Ba3Zr2O7 in I4/mmm, on the lattice of Sr3Zr2O7
functional: DFT (r2SCAN)
remark: doubtful: the result may have an error that comes from the set-up or the analysis
mean distance from the Ba site to its first shell of neighbours: 2.841 Å